Computed values

[r2SCAN and r2SCAN+rVV10] Cr2Ta2O11 (R-3m) (remark: has imaginary modes): high-frequency dielectric constant ε_∞ = 4.75, index of refraction (n) = 2.18, Δn = 0.235, R (below E_g) = 0.137, electronic dipole polarizability = 27.8 Å³ per formula unit, maximum polar-mode LO frequency ω_LO = 1102 cm-1
[r2SCAN+U and HSE06] AlMoO(PO4)2 (P4/ncc): high-frequency dielectric constant ε_∞ = 2.81, phonon contribution to the static permittivity = 2.87, index of refraction (n) = 1.68, Δn = 0.055, R (below E_g) = 0.064, electronic dipole polarizability = 15.2 Å³ per formula unit
[HSE06] alpha-zinc sulfate: high-frequency dielectric constant ε_∞ = 2.75, index of refraction (n) = 1.66, Δn = 0.012, R (below E_g) = 0.061, electronic dipole polarizability = 6.03 Å³ per formula unit [experiment: refractive index = 1.658 (298 K)]
[HSE06] Mg3HgS4 (Pmn21): high-frequency dielectric constant ε_∞ = 4.40, index of refraction (n) = 2.10, Δn = 0.027, R (below E_g) = 0.126, electronic dipole polarizability = 23.8 Å³ per formula unit
[HSE06] RbEu3F10 (Fm-3m): high-frequency dielectric constant ε_∞ = 2.38, index of refraction (n) = 1.54, Δn = 0.000, R (below E_g) = 0.046, electronic dipole polarizability = 15.6 Å³ per formula unit
[HSE06] AgCuAl2Te4 (I-4): high-frequency dielectric constant ε_∞ = 7.55, index of refraction (n) = 2.75, Δn = 0.007, R (below E_g) = 0.218, electronic dipole polarizability = 37.4 Å³ per formula unit
[HSE06] HfTe3O8 (Ia-3): high-frequency dielectric constant ε_∞ = 4.04, index of refraction (n) = 2.01, Δn = 0.000, R (below E_g) = 0.113, electronic dipole polarizability = 22.0 Å³ per formula unit
[r2SCAN] BaSr4Au2O8 (I4/mmm): high-frequency dielectric constant ε_∞ = 4.35, phonon contribution to the static permittivity = 8.74, index of refraction (n) = 2.09, Δn = 0.181, R (below E_g) = 0.124, electronic dipole polarizability = 29.5 Å³ per formula unit
[r2SCAN] Mg6SiO8 (Fm-3m): high-frequency dielectric constant ε_∞ = 2.87, phonon contribution to the static permittivity = 5.40, index of refraction (n) = 1.69, Δn = 0.000, R (below E_g) = 0.066, electronic dipole polarizability = 13.1 Å³ per formula unit
[r2SCAN+U and HSE06] weberite-type Na2NiAlF7: high-frequency dielectric constant ε_∞ = 1.95, index of refraction (n) = 1.40, Δn = 0.011, R (below E_g) = 0.027, electronic dipole polarizability = 7.40 Å³ per formula unit, maximum polar-mode LO frequency ω_LO = 713 cm-1
[r2SCAN] BaCa2Ti2O7 (I4/mmm) (remark: has imaginary modes): high-frequency dielectric constant ε_∞ = 5.04, index of refraction (n) = 2.25, Δn = 0.026, R (below E_g) = 0.147, electronic dipole polarizability = 20.8 Å³ per formula unit, maximum polar-mode LO frequency ω_LO = 773 cm-1
[r2SCAN] Zn2Ge2As3P (C2): high-frequency dielectric constant ε_∞ = 12.6, phonon contribution to the static permittivity = 1.61, index of refraction (n) = 3.55, Δn = 0.072, R (below E_g) = 0.314, electronic dipole polarizability = 33.1 Å³ per formula unit
[r2SCAN] SrTe2O6 (P312) (remark: has imaginary modes): high-frequency dielectric constant ε_∞ = 4.09, index of refraction (n) = 2.02, Δn = 0.407, R (below E_g) = 0.114, electronic dipole polarizability = 16.8 Å³ per formula unit, maximum polar-mode LO frequency ω_LO = 691 cm-1
[HSE06] bismuth selenobromide (BiSeBr) (Pnma): high-frequency dielectric constant ε_∞ = 7.74, index of refraction (n) = 2.78, Δn = 0.534, R (below E_g) = 0.222, electronic dipole polarizability = 14.8 Å³ per formula unit
[r2SCAN] Mg2(SO3)(SO4) (P-1): high-frequency dielectric constant ε_∞ = 2.45, phonon contribution to the static permittivity = 3.11, index of refraction (n) = 1.57, Δn = 0.083, R (below E_g) = 0.049, electronic dipole polarizability = 11.0 Å³ per formula unit
[HSE06] GaPSe2S2 (P1): high-frequency dielectric constant ε_∞ = 5.72, index of refraction (n) = 2.39, Δn = 0.100, R (below E_g) = 0.168, electronic dipole polarizability = 21.0 Å³ per formula unit